DFT results

crystal	system	functional	remark	initial-state Ga 1s binding-energy shift (relative to its element's mean in the defect-free film) [eV]	initial-state Ga 1s binding-energy shift (relative to the same atom without the defect) [eV]
gallium zinc oxide (amorphous, 5 Ga per 1 Zn)	Ga atom (bonded to 4 O; 3.32 Å from the defect) at an O vacancy holding one H (charge -1; as H on metal; the missing O was bonded to 3 Ga; nearest metals Ga at 1.5 Å, Ga at 1.5 Å, Ga at 1.8 Å, Ga at 3.3 Å and Ga at 3.5 Å)	r2SCAN	not checked against measurements; a learned potential made the glass; metals trap two of the electrons; without the cell's charged background, about 0.2 eV higher per unit of positive charge; with the core hole its sign may differ	0.14	-0.04
non-crystalline Ga₂O₃	Ga atom (bonded to 4 O; 3.20 Å from the defect) at interstitial H (charge +1; as a hydroxyl; nearest metals Ga at 2.5 Å, Ga at 2.5 Å, Ga at 2.8 Å, Ga at 2.9 Å and Ga at 3.2 Å)	r2SCAN	not checked against measurements; a learned potential made the glass; includes a lasting rearrangement of the glass; without the cell's charged background, about 0.2 eV higher per unit of positive charge; with the core hole its sign may differ	0.45	0.06